Relaxed structures from a DFT study of interstitial H near the interface of Al2O3 on In0.5Ga0.5As(110)

They can include metastable forms and reference structures, such as a clean host or a free molecule. Learned potentials proposed many of the starting structures, and made any amorphous part.

A periodic cell (Al60As54Ga30H5In24O90, net moment 1 μB), relaxed in HSE06:
263
Lattice="11.849 0 0 0 12.4576 0 0.4713 -0.3127 30.4117" pbc="T T T"
As 1.634 4.164 0.088
As 1.632 8.173 0.192
As 7.367 8.254 0.196
As 7.804 4.128 0.442
Ga 3.192 2.286 0.47
Ga 3.107 6.16 0.462
Ga 9.075 1.905 0.668
Ga 8.905 6.448 0.682
Ga 8.95 10.026 0.724
As 1.976 12.39 0.726
As 7.753 12.275 0.828
Ga 2.811 10.103 0.951
H 8.574 12.278 2.104
In 0.3 4.096 2.329
In 0.281 8.179 2.456
In 6.106 8.16 2.506
As 10.528 2.022 2.626
As 4.455 2.113 2.634
In 6.139 4.12 2.552
As 4.459 6.131 2.57
As 10.465 6.149 2.562
As 10.454 10.204 2.647
In 0.162 12.318 2.626
As 4.49 10.217 2.697
In 5.859 12.419 2.713
As 1.718 4.104 4.574
As 7.705 4.094 4.644
As 1.759 8.202 4.629
As 7.661 8.207 4.62
Ga 9.037 2.002 4.656
Ga 3.112 2.054 4.717
Ga 3.152 6.138 4.654
Ga 9.08 6.168 4.652
Ga 3.096 10.284 4.743
Ga 9.005 10.288 4.67
As 1.772 12.388 4.691
As 7.628 12.386 4.674
In 0.151 -0.066 6.741
As 10.402 2.002 6.727
In 0.146 4.082 6.672
In 6.092 4.08 6.726
As 4.482 6.142 6.731
As 10.408 6.156 6.738
In 0.138 8.235 6.686
In 6.076 8.214 6.712
As 10.397 10.318 6.715
In 6.073 -0.051 6.785
As 4.475 2.021 6.792
As 4.503 10.308 6.759
As 1.737 -0.061 8.818
As 7.671 -0.056 8.847
Ga 9.04 2.017 8.81
As 1.713 4.088 8.783
As 7.673 4.087 8.815
Ga 3.085 6.162 8.773
Ga 9.041 6.163 8.816
As 1.724 8.245 8.769
As 7.676 8.236 8.787
Ga 3.1 10.316 8.79
Ga 9.032 10.322 8.783
Ga 3.096 2.026 8.853
As 4.475 6.161 10.814
As 4.503 10.319 10.812
As 10.38 10.326 10.848
In 11.988 -0.056 10.889
In 6.053 -0.035 10.915
As 4.456 2.024 10.931
As 10.389 2.022 10.893
In 6.065 4.088 10.887
In 11.996 4.085 10.889
As 10.404 6.165 10.897
In 6.07 8.229 10.855
In 11.989 8.255 10.86
As 1.764 -0.086 12.948
Ga 3.121 6.176 12.866
As 1.768 8.261 12.907
Ga 3.171 10.326 12.873
Ga 8.925 10.353 12.852
As 7.598 -0.011 13.018
Ga 3.124 2.002 13.031
Ga 8.99 2.034 12.953
As 1.776 4.093 12.953
As 7.615 4.114 13.002
Ga 9.011 6.173 12.958
As 7.624 8.228 12.959
In 11.855 -0.107 14.882
As 10.47 2.062 14.947
In 11.959 8.334 14.937
As 10.278 10.295 14.862
As 4.598 10.397 14.881
In 12.051 4.114 15.031
As 4.385 6.171 14.98
As 10.447 6.183 14.996
In 6.012 8.218 15.04
In 5.997 4.093 15.093
As 4.463 2.002 15.166
In 6.246 0.003 15.311
Ga 2.613 6.463 16.691
Ga 3.039 10.32 16.738
As 1.626 -0.084 16.919
Ga 8.935 10.286 16.928
Ga 2.806 2.041 17.024
As 7.897 3.881 16.953
Ga 9.02 6.059 17
As 1.389 8.501 17.145
Ga 9.534 1.844 17.229
As 7.578 8.093 17.167
As 1.487 4.262 17.325
As 7.826 0.01 17.438
H 3.994 10.448 18.004
H 7.138 3.99 18.259
O 3.584 6.637 18.33
O 10.33 9.98 18.296
O 10.761 2.799 18.432
O 9.956 5.54 18.842
O 3.395 1.452 18.901
O 10.456 0.459 19.064
O 4.973 4.065 19.139
Al 11.3 4.406 19.051
Al 10.98 11.332 19.215
Al 2.093 0.141 19.283
Al 3.783 5.284 19.404
Al 3.855 7.847 19.573
Al 7.035 8.44 19.611
O 5.159 9.021 19.572
Al 9.73 9.1 19.729
O 8.041 9.868 19.691
O 0.79 11.177 19.734
Al 11.144 1.808 19.941
O 8.755 7.656 19.87
Al 4.017 2.684 19.991
O 6.262 11.566 20.056
O 2.772 4.082 20.234
Al 8.993 6.023 20.245
O 1.09 1.369 20.252
O 2.294 8.371 20.348
Al 4.851 10.612 20.309
O 3.195 11.28 20.251
O 5.931 2.301 20.411
Al 6.231 4.017 20.394
O 0.722 5.721 20.421
O 7.34 5.382 20.533
O 4.513 6.5 20.521
Al 1.884 10.109 20.535
Al 6.312 0.675 20.743
O 10.926 3.606 20.711
O 11.272 8.533 20.677
O 10.06 10.729 20.77
Al 8.093 11.196 20.764
Al 0.786 7.402 20.901
O 8.037 0.52 21.112
O 6.69 7.943 21.385
Al 1.652 4.626 21.486
Al 5.928 6.32 21.6
O 10.656 1.21 21.691
O 3.537 2.142 21.671
Al 1.84 1.803 21.771
O 5.435 4.501 21.913
O 9.823 5.929 21.863
Al 11.171 9.945 21.976
O 5.244 0.416 22.066
O 1.177 9.958 22.148
O 4.977 10.185 22.085
Al 9 1.41 22.229
Al 10.209 4.195 22.227
O 7.749 10.485 22.396
O 1.125 3.211 22.512
Al 6.448 9.254 22.536
O 8.735 3.142 22.604
O 2.612 5.439 22.718
O 0.563 7.088 22.712
O 1.401 0.512 22.93
Al 11.457 0.429 23.048
Al 4.815 1.971 22.984
Al 10.623 7.156 22.991
O 5.186 6.588 23.168
O 10.418 8.884 23.191
Al 4.756 11.603 23.213
Al 4.308 5.028 23.328
O 11.036 11.247 23.292
O 8.929 0.441 23.713
O 11.119 4.382 23.714
Al 1.949 9.658 23.707
O 2.878 8.18 23.821
O 6.433 1.968 23.891
Al 1.952 6.621 23.909
Al 7.942 11.392 23.947
O 4.264 3.416 24.037
O 4.083 0.723 24.134
Al 7.586 3.296 24.107
O 3.204 10.882 24.105
O 6.125 8.731 24.167
O 6.241 11.683 24.184
Al 0.457 3.001 24.292
Al 2.344 0.578 24.434
O 11.177 1.559 24.366
Al 4.513 7.649 24.389
O 10.111 6.708 24.607
Al 10.713 10.054 24.598
O 6.925 4.75 24.654
O 2.053 2.236 24.944
O 3.581 6.03 24.901
O 0.685 9.688 24.91
O 8.867 10.292 24.952
Al 9.502 1.286 25.22
Al 5.974 0.664 25.264
O 8.81 2.916 25.346
Al 11.222 5.34 25.252
O 0.89 6.41 25.379
Al 3.672 2.804 25.568
O 12.091 3.854 25.847
Al 6.538 8.506 25.885
Al 3.314 11.023 25.932
O 2.024 -0.213 25.963
O 7.686 0.472 25.953
O 7.512 7.014 26.062
Al 9.26 7.034 26.135
O 4.805 8.181 26.104
O 4.961 1.785 26.328
Al 6.839 5.311 26.281
O 4.907 11.477 26.299
O 10.773 10.356 26.379
Al 3.766 5.623 26.631
O 2.974 4 26.728
O 10.175 5.649 26.743
O 2.513 9.724 26.808
Al 0.651 9.955 26.761
Al 8.969 10.11 26.77
O 10.071 1.413 26.873
O 7.122 9.823 26.898
Al 8.965 3.049 27.147
O 5.357 5.447 27.058
Al 1.166 6.836 27.122
O 9.447 8.383 27.248
Al 1.305 3.699 27.261
O 2.883 6.976 27.416
O 7.713 4.305 27.479
Al 3.727 8.572 27.497
O 12.143 8.296 27.572
Al 7.883 0.344 27.713
Al 1.723 0.362 27.665
Al 5.741 10.73 27.671
O 0.917 1.989 27.777
O 0.715 5.3 27.926
O 0.515 11.494 27.96
O 9.045 11.477 27.963
Al 4.901 1.184 28.072
O 3.315 0.53 28.233
Al 11.066 1.863 28.233
O 6.246 -0.124 28.287
O 8.027 1.987 28.267
O 10.389 3.513 28.295
Al 10.834 5.221 28.334
O 4.739 9.57 28.458
Al 10.648 8.263 28.598
Al 10.701 11.489 28.74
Al 6.941 3.316 28.849
O 5.402 2.579 28.966
O 10.497 6.62 29.326
O 10.718 0.699 29.484
O 10.575 9.827 29.456
H 4.679 5.891 29.748
H 1.496 11.869 29.986

A periodic cell (Al60As54Ga30H5In24O90, charge -1), relaxed in HSE06:
263
Lattice="11.849 0 0 0 12.4576 0 0.4713 -0.3127 30.4117" pbc="T T T"
As 1.798 4.323 0.131
As 1.696 8.313 0.19
As 7.396 8.408 0.197
Ga 9.428 2.297 0.347
As 7.682 4.215 0.425
Ga 3.232 6.354 0.517
Ga 3.391 2.582 0.58
Ga 8.815 6.479 0.573
As 8.019 0.02 0.689
As 2.097 0.188 0.728
Ga 9.001 10.172 0.665
Ga 2.85 10.287 0.906
H 8.885 0.182 1.919
In 0.377 4.223 2.351
In 0.308 8.28 2.423
In 6.126 0.02 2.527
As 10.471 6.25 2.453
In 6.162 8.309 2.504
In 0.221 0.102 2.621
As 4.658 2.179 2.627
As 10.54 2.219 2.593
In 6.212 4.287 2.588
As 4.534 6.282 2.635
As 4.563 10.39 2.637
As 10.575 10.367 2.566
As 7.739 0.047 4.617
Ga 9.137 2.134 4.633
As 1.811 4.226 4.577
Ga 9.164 6.283 4.593
As 1.807 8.325 4.597
As 7.769 8.347 4.584
Ga 9.133 10.427 4.605
As 1.826 0.047 4.686
Ga 3.172 2.151 4.654
As 7.785 4.219 4.657
Ga 3.212 6.279 4.684
Ga 3.165 10.408 4.689
In 0.212 0.043 6.742
In 6.155 0.039 6.707
As 4.55 2.115 6.725
As 10.466 2.109 6.727
In 0.218 4.178 6.66
In 6.155 4.19 6.712
As 4.562 6.264 6.741
As 10.482 6.26 6.696
In 0.209 8.345 6.667
In 6.171 8.329 6.673
As 4.568 10.406 6.713
As 10.468 10.423 6.695
As 1.805 0.022 8.806
As 7.72 0.031 8.805
Ga 3.163 2.108 8.804
Ga 9.099 2.101 8.797
As 1.786 4.177 8.767
As 7.731 4.172 8.802
Ga 9.107 6.248 8.779
Ga 3.155 6.256 8.773
As 1.785 8.333 8.756
As 7.742 8.324 8.77
Ga 3.171 10.399 8.758
Ga 9.093 10.415 8.761
As 4.529 6.233 10.82
In 0.19 8.328 10.842
In 6.128 8.298 10.839
As 4.557 10.387 10.789
As 10.429 10.4 10.839
In 0.195 0.014 10.877
In 6.11 0.031 10.882
As 4.508 2.091 10.898
As 10.443 2.091 10.877
In 0.205 4.153 10.867
In 6.118 4.157 10.871
As 10.457 6.233 10.871
As 1.803 -0.035 12.942
Ga 9.034 2.081 12.932
As 1.817 4.145 12.94
Ga 3.164 6.232 12.871
Ga 9.058 6.226 12.941
As 1.809 8.317 12.892
As 7.667 8.28 12.949
Ga 3.217 10.38 12.851
Ga 8.973 10.405 12.856
As 7.639 0.039 12.995
Ga 3.166 2.051 13.013
As 7.659 4.163 12.983
In 11.89 -0.075 14.886
As 10.489 2.086 14.93
In 12.007 8.375 14.932
As 10.312 10.328 14.88
As 4.636 10.437 14.857
In 12.068 4.139 15.008
As 4.414 6.213 14.988
As 10.482 6.227 14.984
In 6.052 8.26 15.041
In 6.017 4.127 15.063
As 4.486 2.031 15.158
In 6.286 0.038 15.297
Ga 2.627 6.465 16.708
Ga 3.092 10.349 16.733
As 1.649 -0.085 16.922
As 7.904 3.923 16.913
Ga 2.818 2.038 17.04
Ga 9.034 6.098 16.986
Ga 8.963 10.305 16.962
As 1.439 8.53 17.138
Ga 9.512 1.867 17.201
As 7.59 8.139 17.181
As 1.486 4.258 17.3
As 7.831 0.021 17.446
H 4.067 10.502 17.978
H 7.113 4.048 18.192
O 3.587 6.622 18.346
O 10.735 2.755 18.414
O 10.304 9.968 18.371
O 9.963 5.522 18.806
O 3.378 1.45 18.905
Al 11.291 4.363 18.997
O 10.452 0.426 19.114
O 5.026 4.053 19.15
Al 2.082 0.12 19.304
Al 10.97 11.309 19.301
Al 3.847 5.278 19.425
Al 3.846 7.848 19.587
O 5.171 9.005 19.552
Al 7.024 8.442 19.661
O 8.727 7.625 19.819
Al 9.706 9.081 19.804
O 0.798 11.15 19.76
O 8.035 9.856 19.856
Al 11.118 1.785 19.98
Al 4.042 2.663 19.999
O 6.271 11.568 20.129
O 2.802 4.074 20.192
Al 8.993 5.999 20.215
O 1.081 1.341 20.273
Al 4.867 10.592 20.312
O 3.202 11.255 20.256
O 5.911 2.243 20.403
Al 6.249 3.962 20.444
O 0.763 5.736 20.414
O 2.286 8.381 20.36
O 7.358 5.336 20.539
O 4.539 6.519 20.525
Al 1.886 10.116 20.623
O 10.98 3.594 20.661
O 11.207 8.476 20.76
Al 6.283 0.648 20.898
Al 0.788 7.403 20.924
O 10.073 10.72 20.855
Al 8.105 11.184 20.942
O 8.016 0.5 21.217
Al 1.683 4.613 21.444
O 6.719 7.931 21.44
Al 5.932 6.308 21.621
O 10.575 1.219 21.738
O 3.561 2.163 21.692
Al 1.876 1.763 21.789
O 9.855 5.927 21.801
O 5.418 4.508 21.903
O 5.08 0.323 22.099
Al 11.152 9.931 22.069
O 4.971 10.068 22.06
Al 10.275 4.202 22.172
O 1.129 9.901 22.201
Al 8.904 1.434 22.359
O 1.167 3.2 22.46
O 8.835 3.209 22.612
Al 6.482 9.261 22.607
O 7.728 10.553 22.59
O 2.626 5.423 22.692
O 0.556 7.088 22.718
O 1.386 0.496 22.917
Al 10.613 7.18 22.935
Al 11.468 0.426 23.026
Al 4.855 1.937 23.012
Al 4.63 11.458 23.15
O 5.183 6.546 23.188
O 6.601 2.062 23.341
Al 4.31 4.975 23.343
O 10.339 8.891 23.256
O 11.015 11.266 23.373
O 11.198 4.372 23.631
O 2.873 8.185 23.826
Al 1.942 9.693 23.812
O 3.015 11.097 23.83
O 8.902 0.496 23.897
Al 1.945 6.607 23.877
Al 7.589 3.318 24.019
O 4.324 3.373 24.093
Al 0.565 2.976 24.219
O 6.109 8.662 24.209
O 6.01 11.506 24.228
O 11.242 1.585 24.344
Al 7.78 11.543 24.265
O 4.146 0.83 24.355
Al 4.483 7.596 24.388
Al 2.37 0.311 24.483
O 10.066 6.63 24.508
O 6.869 4.695 24.682
Al 10.66 10.089 24.672
O 2.037 2.097 24.876
O 3.549 5.971 24.881
O 0.549 9.582 24.902
O 8.87 10.339 25.088
Al 9.715 1.437 25.204
Al 11.22 5.29 25.161
O 0.88 6.341 25.334
O 8.724 2.881 25.359
Al 5.49 0.191 25.539
Al 3.646 2.576 25.519
O 12.087 3.811 25.756
Al 6.511 8.324 25.885
O 7.28 0.078 25.983
Al 9.237 6.942 26.029
O 1.898 -0.256 26.073
O 7.495 6.874 26.095
O 4.848 7.911 26.148
Al 6.768 5.188 26.324
O 2.563 9.389 26.434
O 4.639 11.335 26.425
O 4.871 1.647 26.553
Al 3.729 5.452 26.576
O 10.867 10.409 26.617
O 2.943 3.849 26.661
O 10.195 5.631 26.656
Al 0.778 9.678 26.708
Al 8.782 9.984 26.822
O 9.858 1.329 26.942
O 6.983 9.639 26.957
O 5.286 5.263 27.119
Al 1.139 6.648 27.084
O 9.428 8.319 27.125
Al 3.001 11.056 27.142
Al 8.787 2.917 27.184
Al 1.263 3.6 27.16
O 2.844 6.771 27.423
Al 3.646 8.366 27.351
O 12.104 8.088 27.513
O 7.562 4.178 27.551
Al 7.718 0.201 27.695
Al 5.639 10.586 27.682
Al 1.346 0.257 27.808
O 0.853 2.048 27.844
O 0.664 5.149 27.917
O 1.326 10.831 27.977
O 8.887 11.338 27.969
O 10.231 3.474 28.145
O 3.161 0.183 28.231
Al 4.739 0.974 28.216
O 7.72 1.858 28.224
Al 10.761 5.116 28.238
O 4.337 9.642 28.34
Al 10.682 11.106 28.288
Al 10.958 1.787 28.412
O 6.1 12.149 28.401
Al 10.609 8.117 28.511
O 11.526 0.101 28.591
Al 6.741 3.193 28.927
O 5.182 2.3 29.329
O 10.409 6.505 29.254
O 10.564 9.672 29.339
H 4.825 6.084 29.819
H 1.501 -0.263 30.09

A periodic cell (Al60As54Ga30H5In24O90, charge +1), relaxed in HSE06:
263
Lattice="11.849 0 0 0 12.4576 0 0.4713 -0.3127 30.4117" pbc="T T T"
As 1.787 4.23 0.028
As 1.731 8.243 0.155
As 7.409 8.279 0.205
Ga 3.396 2.482 0.448
As 7.822 4.119 0.447
Ga 3.245 6.259 0.453
As 2.146 0.07 0.642
Ga 9.11 1.893 0.665
Ga 8.932 6.457 0.658
Ga 9.022 10.02 0.732
Ga 2.958 10.19 0.822
As 7.816 12.262 0.825
H 8.652 12.282 2.094
In 0.396 4.134 2.278
In 0.368 8.214 2.419
As 10.544 6.176 2.501
In 6.178 8.211 2.521
As 10.608 2.068 2.58
As 4.598 2.159 2.572
In 6.239 4.2 2.589
As 4.537 6.184 2.583
As 10.584 10.268 2.601
In 0.295 12.404 2.567
As 4.55 10.264 2.656
In 5.959 12.427 2.708
As 1.779 4.145 4.539
Ga 9.126 2.038 4.638
Ga 3.15 2.091 4.642
Ga 9.179 6.203 4.625
As 1.818 8.231 4.606
As 7.771 8.254 4.596
Ga 9.119 10.341 4.639
As 1.84 -0.038 4.667
As 7.716 -0.033 4.663
As 7.8 4.134 4.656
Ga 3.219 6.179 4.655
Ga 3.159 10.311 4.709
In 0.215 -0.03 6.727
As 10.467 2.035 6.712
As 4.537 2.053 6.707
In 0.21 4.112 6.654
In 6.155 4.115 6.721
As 4.555 6.182 6.718
As 10.479 6.19 6.718
In 6.161 8.25 6.686
In 0.206 8.269 6.675
As 4.568 10.332 6.721
As 10.468 10.354 6.701
In 6.135 -0.023 6.765
As 1.8 -0.036 8.794
As 7.719 -0.027 8.83
Ga 9.091 2.042 8.797
Ga 3.151 2.053 8.798
As 1.776 4.118 8.756
As 7.725 4.112 8.806
Ga 3.147 6.194 8.762
Ga 9.095 6.189 8.8
As 1.782 8.273 8.757
As 7.734 8.264 8.773
Ga 3.163 10.339 8.766
Ga 9.085 10.354 8.769
As 4.521 6.185 10.806
In 0.185 8.279 10.848
In 6.116 8.251 10.841
As 4.548 10.341 10.794
As 10.427 10.352 10.833
In 0.188 -0.032 10.869
In 6.097 -0.012 10.903
As 4.497 2.046 10.889
As 10.438 2.045 10.874
In 0.196 4.106 10.866
In 6.108 4.11 10.879
As 10.452 6.186 10.88
Ga 8.963 10.373 12.841
As 1.793 -0.069 12.936
Ga 9.029 2.053 12.937
As 1.807 4.112 12.938
Ga 3.152 6.196 12.857
Ga 9.052 6.193 12.949
As 7.663 8.246 12.944
As 1.799 8.281 12.9
Ga 3.204 10.344 12.855
As 7.637 0.01 13.004
Ga 3.152 2.019 13.003
As 7.654 4.132 12.991
In 11.875 -0.093 14.873
As 10.491 2.076 14.939
In 11.993 8.36 14.941
As 10.298 10.309 14.863
As 4.632 10.414 14.858
In 12.073 4.127 15.019
As 4.407 6.183 14.971
As 10.477 6.205 14.997
In 6.035 8.229 15.02
As 4.476 2.01 15.149
In 6.011 4.099 15.069
In 6.27 0.021 15.295
Ga 2.628 6.467 16.682
Ga 3.095 10.352 16.735
As 1.639 -0.083 16.91
As 7.895 3.897 16.941
Ga 8.932 10.292 16.924
Ga 2.807 2.043 17.021
Ga 9.024 6.072 16.99
As 1.443 8.532 17.142
Ga 9.524 1.868 17.213
As 7.574 8.101 17.161
As 1.491 4.267 17.322
As 7.828 0.021 17.435
H 4.063 10.526 17.99
H 7.126 4.008 18.241
O 3.574 6.616 18.335
O 10.301 9.971 18.311
O 10.761 2.791 18.432
O 9.938 5.536 18.848
O 3.368 1.438 18.918
O 10.413 0.45 19.1
Al 11.282 4.403 19.062
O 4.947 4.038 19.157
Al 10.94 11.325 19.235
Al 2.062 0.128 19.285
Al 3.752 5.256 19.404
Al 3.817 7.82 19.588
Al 6.998 8.426 19.613
O 5.12 8.995 19.578
Al 9.69 9.086 19.735
O 8.002 9.856 19.703
O 0.754 11.165 19.73
O 8.713 7.642 19.875
Al 11.11 1.801 19.953
Al 3.983 2.663 20.012
O 6.223 11.553 20.073
O 2.741 4.061 20.249
Al 8.957 6.007 20.243
O 1.055 1.35 20.265
Al 4.811 10.591 20.305
O 3.155 11.254 20.252
Al 6.198 3.998 20.418
O 0.68 5.691 20.426
O 2.252 8.344 20.361
O 5.892 2.283 20.456
O 7.306 5.362 20.542
O 4.468 6.471 20.539
Al 1.84 10.087 20.531
O 10.878 3.587 20.718
O 11.229 8.511 20.691
Al 6.269 0.654 20.775
O 10.02 10.71 20.787
Al 8.054 11.179 20.781
Al 0.743 7.377 20.906
O 7.994 0.5 21.14
O 6.65 7.924 21.394
Al 1.617 4.604 21.496
Al 5.888 6.304 21.612
O 10.621 1.205 21.721
O 3.496 2.123 21.697
Al 1.8 1.78 21.784
O 5.409 4.484 21.941
O 9.781 5.912 21.866
Al 11.13 9.928 21.988
O 5.196 0.397 22.099
O 4.937 10.165 22.093
Al 8.96 1.394 22.25
Al 10.158 4.177 22.229
O 1.136 9.948 22.152
O 7.702 10.466 22.415
O 1.086 3.19 22.525
Al 6.404 9.23 22.547
O 8.687 3.126 22.632
O 2.57 5.42 22.731
O 0.518 7.064 22.718
O 1.364 0.497 22.956
Al 4.776 1.961 23.001
Al 10.577 7.14 22.991
Al 11.417 0.412 23.071
O 5.142 6.575 23.182
O 10.383 8.867 23.209
Al 4.722 11.573 23.228
Al 4.268 5.013 23.34
O 10.993 11.231 23.308
O 8.877 0.426 23.737
O 11.068 4.352 23.717
Al 1.906 9.647 23.709
O 2.827 8.166 23.837
O 6.392 1.953 23.915
Al 1.901 6.603 23.915
Al 7.895 11.371 23.963
Al 7.539 3.287 24.132
O 4.227 3.402 24.059
O 3.167 10.874 24.116
O 4.062 0.729 24.197
O 6.077 8.71 24.185
O 6.192 11.656 24.219
Al 0.412 2.978 24.294
O 11.132 1.534 24.401
Al 4.463 7.633 24.402
Al 2.312 0.562 24.454
O 10.054 6.681 24.604
Al 10.674 10.039 24.612
O 6.863 4.721 24.711
O 3.536 6.015 24.911
O 0.65 9.681 24.923
O 2.012 2.217 24.97
O 8.827 10.274 24.968
Al 9.451 1.273 25.237
Al 11.159 5.309 25.246
Al 5.934 0.664 25.267
O 8.746 2.897 25.388
O 0.834 6.376 25.384
Al 3.642 2.773 25.584
O 12.034 3.828 25.848
Al 6.485 8.468 25.9
Al 3.267 10.991 25.943
O 1.992 -0.231 25.982
O 7.626 0.445 25.977
O 7.445 6.971 26.1
Al 9.194 6.999 26.125
O 4.749 8.162 26.129
Al 6.763 5.271 26.339
O 4.964 1.798 26.398
O 10.733 10.331 26.401
O 4.843 11.467 26.357
Al 3.706 5.601 26.633
O 2.933 3.972 26.735
O 10.093 5.603 26.734
O 2.471 9.698 26.829
Al 0.614 9.927 26.773
Al 8.925 10.075 26.777
O 9.965 1.363 26.913
O 7.074 9.784 26.911
O 5.28 5.413 27.114
Al 1.108 6.796 27.124
Al 8.845 3 27.195
Al 1.261 3.672 27.24
O 9.4 8.347 27.238
O 2.822 6.941 27.427
Al 3.667 8.538 27.531
O 7.573 4.226 27.557
O 12.1 8.261 27.572
Al 7.84 0.287 27.726
Al 1.674 0.35 27.671
Al 5.698 10.674 27.689
O 0.86 1.977 27.782
O 0.651 5.254 27.932
O 9 11.428 27.982
O 0.486 11.473 27.97
Al 4.871 1.079 28.073
Al 11.009 1.842 28.222
O 6.208 -0.19 28.326
O 3.257 0.556 28.256
O 7.893 1.927 28.311
O 10.299 3.476 28.304
Al 10.763 5.18 28.312
O 4.685 9.536 28.501
Al 10.601 8.235 28.581
Al 10.671 11.461 28.729
Al 6.839 3.228 28.964
O 5.288 2.366 29.254
O 10.469 6.588 29.309
O 10.575 9.797 29.441
O 10.699 0.676 29.479
H 4.839 5.957 29.759
H 1.595 12.04 29.958
